DFT results

monoclinic KFeAs2O7 (P2_1, no. 4) / r²SCAN+U / magnetic moment: 0.00 μB/atom